First-principles data

## HfIn3Pd4 [I4/mmm], (100) facet, 9.3 Å thin film
r2SCAN results
work function: 4.52 eV

## Au4Cu [I4/mmm], (101) facet, 5.7 Å thin film
r2SCAN results
work function: 4.98 eV

## Mo8NbTa2 [C2/m], (001) facet, 6.8 Å thin film
HSE06 results
work function: 3.65 eV

## Hf3N4Zr2 [C2/m], (110) facet, 12.1 Å thin film
HSE06 results
work function: 3.50 eV

## GaGeY [P3m1], (11-20) facet, 10.3 Å thin film
r2SCAN+D3(BJ)-ATM results
remark: doubtful: the cell's symmetry or starting geometry may have kept it from a lower structure
work function: 4.11 eV

## Au2CaMg4 [P4_2/mnm], (001) facet, 6.7 Å thin film
vdW-DF-cx results
work function: 3.09 eV

## NbO8TiW2 [Cmmm], (100) facet, 10.1 Å thin film
PBEsol results
work function: 4.22 eV

## Al4AuPd [P4/mmm], (101) facet, 6.9 Å thin film
r2SCAN+D3(BJ)-ATM+SOC results
work function: 4.30 eV

## C2Hf8N3 [C2/m], (100) facet, 10.5 Å thin film
r2SCAN+SOC results
work function: 4.88 eV

## L1₂-ordered AgPt3, (311) facet, 3.6 Å thin film
HSE06 results
work function: 4.98 eV

## AlNiTh [P-62m], (10-10) facet, 12.0 Å thin film
r2SCAN results
work function: 2.91 eV

## As2Cu2Sr, (100) slab, about 11 Å thick, orientation given in the ordered crystal's axes, with palladium in place of the outermost copper
r2SCAN results
work function: 4.10 eV

## C6Nb5Ti [C2/m], (010) facet, 14.1 Å thin film
PBEsol results
work function: 3.84 eV

## BiMg4Pd [C2/c], (001) facet, 5.3 Å thin film
PBEsol results
work function: 3.96 eV

## AgCu5Zn4 [P4/mmm], (110) surface, 4.2 Å film
PBEsol results
remark: doubtful: the cells may differ in a second way, such as a distortion that only some of them made, so their differences needn't come from the stated change
work function: 4.53 eV

## InBi (indium bismuthide), (010) slab, about 8 Å thick, orientation given in the ordered crystal's axes, with thallium in place of the outermost indium
HSE06 results
work function: 4.23 eV

## Sc3Pd2Cu [P4/mmm], (110) surface, 9.2 Å film
r2SCAN results
work function: 3.53 eV

## CaIrY, (110) slab, approx. thickness 7 Å, La instead of the outermost Ca
N12-SX results
remark: doubtful: this k-mesh is coarse for a metal
work function: 2.91 eV

## NbO4V [C2/m], (110) facet, 11.0 Å thin film
PBEsol results
work function: 4.29 eV

## CoFe3Ni [R3m], (11-20) facet, 6.1 Å thin film
r2SCAN results
remark: not the ground state
work function: 4.05 eV

## Rh2ScSi2 [I4/mmm], (100) facet, 7.9 Å thin film
HSE03 results
work function: 4.42 eV

## GaPd2Sr2 [Immm], (100) facet, 8.6 Å thin film
rMGGAC results
work function: 2.63 eV

## Hf3Se2 [I4/mmm], 2D sheet, 2 monolayers
HSE06+D3(BJ) results
remark: doubtful
work function: 3.87 eV

## MnPd4 [I4/m], (110) surface, 4.3 Å film
r2SCAN results
remark: not the ground state
work function: 4.69 eV

## Mg4ZnSn3 [P4/mmm], (110) surface, 9.1 Å film
PBEsol results
work function: 3.85 eV

## NbPd6Pt2 [C2/m], (001) facet, 5.9 Å thin film
PBEsol results
work function: 5.11 eV

## PPd6Sb2 [P-62m], (10-10) facet, 6.0 Å thin film
r2SCAN results
remark: doubtful: the k-mesh, or the interpolation on it, may be too coarse
work function: 4.58 eV

## YPd2Ga [Pnma], (001) surface, 8.3 Å film
PBEsol results
work function: 3.81 eV

## AgFO [C2/m], (010) facet, 7.2 Å thin film
PBEsol results
remark: doubtful: the cell's symmetry or starting geometry may have kept it from a lower structure
work function: 5.36 eV

## Mo3W4 [R3m], (11-20) facet, 11.1 Å thin film
r2SCAN+rVV10+SOC results
work function: 4.79 eV

## Au2CaMg [P4/mmm], (110) facet, 12.1 Å thin film
PBEsol results
work function: 3.42 eV

## AsMnS4, 2D sheet
r2SCAN results
work function: 5.70 eV